Simulation summary

SnIr4B2 (I4/mcm) was studied in r²SCAN, where its energy of formation equals -0.05 eV/atom.

SnW5Nb4 (R-3m) (nonmagnetic calculation) was studied in r²SCAN, where its energy of formation equals 0.01 eV/atom.

Within r2SCAN+rVV10, LiInSi2As4 (Pc) is found to have an energy of formation of -0.30 eV/atom.

KCs2SbBr6 (Fm-3m) was studied in r2SCAN+rVV10, where its energy of formation equals -1.50 eV/atom.

RuSb (P6/mmm) was studied in r²SCAN, where its energy of formation equals 0.04 eV/atom.

Zn12Sb2S15 (Cm) was studied in r2SCAN+rVV10, where its energy of formation equals -0.82 eV/atom.

Within r²SCAN, Ba3H2TeI2 (I4mm) is found to have an energy of formation of -1.55 eV/atom.

PaSb2 (P4/nmm) was studied in r2SCAN+rVV10, where its energy of formation equals -0.63 eV/atom.